Simulation summary

Crystal; Symmetry; Method; Result
LaCo2F7; P21; r²SCAN+U; "density ρ 5.02 g/cm^3; formation energy ΔE_cp relative to the most competing phases 44 meV atom⁻¹"
CuMnAsO4; Cmcm; r²SCAN+U; "density ρ 5.21 g/cm^3; formation energy ΔE_cp relative to the most competing phases 19 meV atom⁻¹"
Cu2ZrO4; I41/a, tetragonal; DFT (r2SCAN); "density ρ 6.59 g/cm^3; formation energy ΔE_cp relative to the most competing phases 42 meV atom⁻¹; cohesive energy per atom 5.55 eV atom⁻¹"
Ni6FeO7; R-3, rhombohedral; r²SCAN+U; "density ρ 6.63 g/cm^3; formation energy ΔE_cp relative to the most competing phases 24 meV atom⁻¹"
AlGe5; Cmcm, orthorhombic; DFT (r2SCAN); "density ρ 4.88 g/cm^3; formation energy ΔE_cp relative to the most competing phases 19 meV atom⁻¹; cohesive energy per atom 3.81 eV atom⁻¹; density of states at the Fermi energy 0.09 per eV per atom"
Gd2Ni2O5; P21/m, monoclinic; r²SCAN+U; "density ρ 7.86 g/cm^3; formation energy ΔE_cp relative to the most competing phases 152 meV atom⁻¹"
AgNbSiS4; Amm2; r²SCAN+rVV10; "density ρ 4.42 g/cm^3; formation energy ΔE_cp relative to the most competing phases 121 meV atom⁻¹; cohesive energy per atom 4.61 eV atom⁻¹; density of states at the Fermi energy 0.19 per eV per atom"
Cu3InAlBi3; P-1, triclinic; r²SCAN+rVV10; "density ρ 8.85 g/cm^3; formation energy ΔE_cp relative to the most competing phases 37 meV atom⁻¹; cohesive energy per atom 3.37 eV atom⁻¹; density of states at the Fermi energy 0.29 per eV per atom"
TeI2; I41/amd; r²SCAN+rVV10; "density ρ 4.41 g/cm^3; formation energy ΔE_cp relative to the most competing phases 129 meV atom⁻¹; cohesive energy per atom 1.79 eV atom⁻¹"
Ir2SiO7; P2, monoclinic; r²SCAN+rVV10; "density ρ 7.40 g/cm^3; formation energy ΔE_cp relative to the most competing phases 75 meV atom⁻¹; cohesive energy per atom 5.44 eV atom⁻¹; density of states at the Fermi energy 0.32 per eV per atom"
Na2Mn(SO4)2; C2/c, monoclinic; r²SCAN+U; "density ρ 3.07 g/cm^3; formation energy ΔE_cp relative to the most competing phases 1 meV atom⁻¹"
YCo3Si; I-4m2; DFT (r2SCAN); "density ρ 6.65 g/cm^3; formation energy ΔE_cp relative to the most competing phases 122 meV atom⁻¹; cohesive energy per atom 4.91 eV atom⁻¹; density of states at the Fermi energy 0.54 per eV per atom"
MnFe3PtB4; P42mc, tetragonal; DFT (r2SCAN); "density ρ 9.36 g/cm^3; formation energy ΔE_cp relative to the most competing phases 61 meV atom⁻¹; cohesive energy per atom 5.58 eV atom⁻¹; density of states at the Fermi energy 0.53 per eV per atom"
Ho2Mn2Fe2Si2CN; C2/m, monoclinic; DFT (r2SCAN); "density ρ 7.74 g/cm^3; formation energy ΔE_cp relative to the most competing phases 73 meV atom⁻¹; density of states at the Fermi energy 0.35 per eV per atom"
CdBr2Cl3; P-1; r²SCAN+rVV10; "density ρ 3.72 g/cm^3; formation energy ΔE_cp relative to the most competing phases 45 meV atom⁻¹; cohesive energy per atom 2.09 eV atom⁻¹"
Ca2Ni3; P4332, cubic; DFT (r2SCAN); "density ρ 4.61 g/cm^3; formation energy ΔE_cp relative to the most competing phases 234 meV atom⁻¹; cohesive energy per atom 3.51 eV atom⁻¹; density of states at the Fermi energy 0.59 per eV per atom"
HfTiMoAu; P4/nmm, tetragonal; DFT (r2SCAN); "density ρ 12.28 g/cm^3; formation energy ΔE_cp relative to the most competing phases 15 meV atom⁻¹; cohesive energy per atom 5.39 eV atom⁻¹; density of states at the Fermi energy 0.73 per eV per atom"
MoF4; R-3, rhombohedral; r²SCAN+U+rVV10; "density ρ 3.59 g/cm^3; formation energy ΔE_cp relative to the most competing phases 58 meV atom⁻¹"
Cu2MoO5; P-1, triclinic; r²SCAN+U; "density ρ 5.14 g/cm^3; formation energy ΔE_cp relative to the most competing phases 59 meV atom⁻¹"
CuMn3O4; C2/m, monoclinic; r²SCAN+U; "density ρ 4.84 g/cm^3; formation energy ΔE_cp relative to the most competing phases 102 meV atom⁻¹"
Ba2BeP2; Ibam; DFT (r2SCAN); "density ρ 4.27 g/cm^3; formation energy ΔE_cp relative to the most competing phases -13 meV atom⁻¹; cohesive energy per atom 3.99 eV atom⁻¹"
Li7SbTe2; Imm2; DFT (r2SCAN); "density ρ 3.36 g/cm^3; formation energy ΔE_cp relative to the most competing phases 28 meV atom⁻¹; cohesive energy per atom 2.80 eV atom⁻¹"
FeOBr; Pca21; r²SCAN+U+rVV10; "density ρ 3.86 g/cm^3; formation energy ΔE_cp relative to the most competing phases 96 meV atom⁻¹"
Co2VO5; C2/m, monoclinic; r²SCAN+U; density ρ 3.98 g/cm^3